According to GFN1-xTB (tight binding), 2H-Si0.5Ge0.5 (-2.4% biaxial strain in the (0001) plane) has a calculated smallest valence-to-conduction band gap at the same k-point of 1.421 eV.
According to PET-OMat-S (machine-learned potential), Ga2Ag3Ca (P6/mmm) has a minimum optical phonon frequency ω_min at the Γ point (imaginary modes negative) of 46.27 cm⁻¹.
At the DFT-r2SCAN level, LiCaYF6 (P3) shows a C33 of 173.1 GPa, a C44 of 61.01 GPa, a ν (Hill average) of 0.282, an isotropic aggregate VP of 5.992 km s⁻¹, a polycrystalline transverse sound velocity of 3.303 km s⁻¹ and a θD from the mean sound velocity of 487.2 K.
According to GAM, Pt2LaGe2 (I4/mmm) has a minimum optical phonon frequency ω_min at the Γ point (imaginary modes negative) of 25.51 cm⁻¹.